Task: estimate the HSE06//r2SCAN+rVV10 result for (0001)-oriented AlN with NH2 (θ = 0.75) and NH3 (θ = 0.25) on separate top Al atoms, after Br-for-NH2 substitution at an areal density of 9.0 × 10¹⁴ cm⁻² (periodic surface cell, 1.00 nm² in area) (remark: a rebuilt layer, which a real surface needn't reach; the polar slab has an unscreened field).
Answer: lowest unoccupied state in the upper half of the slab, referenced to the vacuum level -3.71 eV

Q: What does HSE06//r2SCAN+rVV10 give for initially bare α-Al2O3(0001), after replacing 10.2 O per nm² by 2 F each (1.37 nm² cell) (remark: a rebuilt layer, which a real surface needn't reach)?
A: The lowest unoccupied state in the upper half of the slab, referenced to the vacuum level is -2.43 eV.